Ba2Cu4SnGe3 in P-4m2
functional: r2SCAN meta-GGA
states at Fermi level with spin-orbit coupling: 0.45 per eV per atom

AcCdNa$_{2}$F$_{8}$ in Pmmm, orthorhombic
functional: r2SCAN meta-GGA
states at Fermi level with spin-orbit coupling: 0.25 per eV per atom

Ca2CuAu4Ge3 in P-4m2
functional: r2SCAN meta-GGA
states at Fermi level with spin-orbit coupling: 0.34 per eV per atom

Ac$_{6}$SbO$_{12}$ in R$\bar{3}$, rhombohedral
functional: r2SCAN meta-GGA
states at Fermi level with spin-orbit coupling: 0.64 per eV per atom

InIrZr$_{6}$ in R$\bar{3}$, rhombohedral
functional: r2SCAN meta-GGA
states at Fermi level with spin-orbit coupling: 1.03 per eV per atom

PtPdV$_{6}$ in Pm$\bar{3}$, cubic
functional: r2SCAN meta-GGA
states at Fermi level with spin-orbit coupling: 0.99 per eV per atom

Ga$_{2}$CuIr$_{4}$Mn in P4/mmm, tetragonal
functional: r2SCAN meta-GGA
states at Fermi level with spin-orbit coupling: 0.48 per eV per atom

Au$_{4}$ZrSc$_{3}$ in R$\bar{3}$m, rhombohedral
functional: r2SCAN meta-GGA
states at Fermi level with spin-orbit coupling: 0.84 per eV per atom